Compound & Symmetry & Case & Method & Remark & Result \\
\hline
the reaction HI* → H* + I* on Si-terminated tetragonal WSi2(112) precovered with 14.5 F per nm² & - & 1.24 nm² cell & harmonic transition-state theory on r²SCAN+rVV10//rev-vdW-DF2 & the same calculation in rev-vdW-DF2 missed its lab check on clean surfaces' barriers; the surface itself rearranges; the layer rearranges into a lower form than its reference; the layer has a lower arrangement that the search missed; counts from the reactant's rearranged layer; the top may be too high, as its layer is in a higher form than the reactant's; may include a further rebuilding of the surface & log10 of the forward rate constant in s⁻¹ at 200 °C 7.1; log10 of the forward rate constant in s⁻¹ at 300 °C 7.9; log10 of the forward rate constant in s⁻¹ at 400 °C 8.4 \\
wurtzite AlN & P63mc & Mg on Al's site next to S on N's site, charge +1, spin 1/2, about Cs symmetry, nucleus: Al with 4 N at 1.86 to 1.96 Å, 1.96 Å from the atom with the most spin & PBEsol on HSE06 geometries & - & ²⁷Al quadrupolar coupling constant 8.61 MHz; net spin within the atom's Voronoi cell 0.004 electrons \\
zeta-diniobium pentoxide & - & point defect Bi_Nb & DD-RSH-CAM & a further charge may be stable & most positive thermodynamically stable charge state 1 e; minimum stable charge state -2 e \\
breaking of the Si–O bond of Si(CH3)2–O by H3PO4 in aqueous solution, in the Si(CH3)2O(SiH2O) ring representing a low-k organosilicate & - & explicit solvation by 3 further H2O, 1 mol dm⁻³ etchant, by an associative mechanism & PBE0-D3(BJ)/SMD//B3LYP-D4 & this method missed its lab check; in ωB97M-V/SMD it lies below a neighboring minimum, so is no barrier from that side & Gibbs free energy of TS2 (2 H transfers) relative to the separated reactants at 25 °C 36.8 kJ mol⁻¹ \\
amorphous In-Ga-Zn oxide (In:Ga:Zn = 4:1:1) & - & O atom (bonded to 4 In; 2.55 Å from the defect) at interstitial H (charge -1; as a hydroxyl; nearest metals In at 2.4 Å, Ga at 2.5 Å, In at 2.5 Å, In at 2.6 Å and Zn at 2.7 Å) & r²SCAN & such values missed their lab check; a learned potential made the glass; it may ionize in a larger cell; metals trap two of the electrons, and in HSE06 such forms are almost never as stable as charge +1; includes a lasting rearrangement of the glass & C_Q(¹⁷O) 2.95 MHz; η_Q 0.65 \\
gas-phase SnCl2 + CH3C(O)OH ⟶ Sn(CH3C(O)O)Cl + HCl & - & - & transition-state theory with Eckart tunneling on CCSD(T)//ωB97X-D3(BJ) & the same calculation in ωB97M-V missed its lab check on rates; its basis overbinds saddles with such heavy atoms, so the barrier is probably too low & log10 of the high-pressure-limit rate constant (cm³ molecule⁻¹ s⁻¹) at 100 °C -14.4; log10 of the high-pressure-limit rate constant (cm³ molecule⁻¹ s⁻¹) at 200 °C -14.4; log10 of the high-pressure-limit rate constant (cm³ molecule⁻¹ s⁻¹) at 300 °C -14.4; log10 of the high-pressure-limit rate constant (cm³ molecule⁻¹ s⁻¹) at 400 °C -14.4 \\
amorphous In-Ga-Zn-O (In:Ga:Zn = 3:2:1) & - & O atom (bonded to 2 In and 1 Ga; 3.01 Å from the defect) at an O vacancy with one H 3.5 Å away (charge -1; as H on metal; the missing O was bonded to 1 Ga and 3 Zn; the metals nearest to the vacant site are Zn at 1.5 Å, Ga at 1.7 Å, Zn at 2.0 Å, In at 3.3 Å and Ga at 3.5 Å) & LAK on r²SCAN geometries & such values missed their lab check; a learned potential made the glass; metals trap two of the electrons, and in HSE06 such forms are almost never as stable as charge +1 & C_Q(¹⁷O) 4.73 MHz \\
Sc-doped polar orthorhombic Hf0.25Zr0.75O2 (Pca2₁) with Sc on 12.5% of cation sites and charge-compensating vacancies on 3.12% of O sites & - & fully relaxed, single Zr21Hf7Sc4O62 SQS & LDA & not checked against measurements; the polar phase is strongly distorted & arithmetic mean of the Voigt and Reuss bulk moduli 221 GPa; Hill-averaged shear modulus 87 GPa \\
Nb substituting for one Ti atom 1.3 Å beneath the Si-terminated (021) surface of C49-TiSi2 & - & a < c < b axis convention & r²SCAN+rVV10 on rescaled rev-vdW-DF2 geometries & the same calculation in rev-vdW-DF2 missed its lab check on pure metals; the real surface would probably be partly covered by its own adatoms & reaction energy ΔE for host + Nb(s) → Nb-substituted host + Ti(s) 0.20 eV; segregation energy relative to the equivalent site 4.5 Å below the surface (negative if this site is favored) -0.06 eV \\
molybdenum monophosphide & P-6m2 & vacancy-assisted Sn migration, substituting for P, as a complex with a vacant P site & RPBE on r²SCAN geometries & not checked against measurements & solute–vacancy binding energy (positive = attractive) 0.08 eV \\
SiHCl3* → SiHCl2* + Cl* on I-precovered, Si-terminated TaSi2(10-12) (6.5 I/nm²) & - & surface cell area 1.53 nm² & r²SCAN+rVV10//rev-vdW-DF2 & the same calculation in rev-vdW-DF2 missed its lab check on clean surfaces' barriers; the surface itself rearranges; the layer rearranges into a higher form than its reference, and a lower one may exist; an adsorbed state may be short-lived; the search may have missed a lower arrangement of the layer & reverse activation barrier from the separately adsorbed products 2.19 eV \\
gaseous SbH2(OiPr) & - & name: dihydrido(isopropoxo)antimony & binary-encounter-Bethe (BEB) theory on G0W0 levels//ωB97X-D3(BJ) & not checked against measurements & total ionization cross section at an incident electron energy of 70 eV 16.0 Å²; total ionization cross section at an incident electron energy of 100 eV 15.3 Å²; total ionization cross section at an incident electron energy of 200 eV 12.0 Å²; total ionization cross section at an incident electron energy of 500 eV 6.93 Å²; total ionization cross section at an incident electron energy of 1000 eV 4.18 Å² \\